Computed values

## Cs2TaBiS6 (Fm-3m)
PET-OMAD-S (machine-learned potential) results
remark: without LO-TO splitting
highest optical phonon frequency at Γ: 409 cm^-1

## ordered Sn0.75Si0.25O2 (R-3)
GGA-PBEsol results
remark: without LO-TO splitting
highest optical phonon frequency at Γ: 708 cm^-1